DFT results

slab model of the orthorhombic Pca21 ZrO2 (111) surface (free-standing, 5 cation layers), polar axis along c, 1 HF adsorbed on each surface per 46 Å² cell | LDA on r2SCAN+rVV10 geometries (remark: not checked against measurements; it may have no barrier to the lower form; sensitive to the arrangement of H; only metastable) | vacuum level step across the film (positive-polarization side minus negative-polarization side) -1.18 eV
slab model of the orthorhombic Pca21 Hf0.5Zr0.5O2 (011) surface (free-standing, 8 cation layers), P ∥ c, alternating Hf/Zr planes, 1×2 cell, 3 adsorbed F⁻ (+ face) and 3 O → F (− face) per 75 Å² | PBEsol on r2SCAN+rVV10 geometries (remark: not checked against measurements; it may have no barrier to the lower form; only metastable) | vacuum level step across the film (positive-polarization side minus negative-polarization side) -0.03 eV